TASK gives O-vacancy defect near the interface of an amorphous Al2O3 film on amorphous SiO2 (a-Al2O3 side of interface 1, d = 2.6 Å) (remark: one site in one model; includes a wider rearrangement of the stack; the same calculation in HSE06 missed its lab check) a 0/-2 trap level above the valence band edge of amorphous Al2O3 of 4.84 eV.